Crystal	System	Theory	Remark	Common logarithm of the rate coefficient for the reverse process (per second) at 250 °C	log10 of the reaction probability at 250 °C
bare (100) face of copper	reaction Ru(EtCp)2 → C14H17Ru* + H* (by C-H scission; Ru(EtCp)2 = bis(ethylcyclopentadienyl)ruthenium) at a full inhibitor layer of aniline (bound by aniline → C6H6N* + ½ H2; 3.9 per nm²), less one molecule per cell,, 1.01 nm² slab cell, gas phase at 10 Pa	transition-state theory on rev-vdW-DF2//r2SCAN+rVV10	not checked against measurements; the inhibitors move aside, over an unknown barrier; with estimated vibrations	6.7	-10.8